Simulation summary

RPBE predicts that PH3 adsorbed on bare C54-TiSi2(001) (coverage 0.64 per nm², intact) (remark: the thin slab distorts; the surface is metastable, as it has a lower form; at best metastable, as a reacted form is lower in r2SCAN+rVV10) has a shortest bond from adsorbate P to surface Ti of 2.63 Å.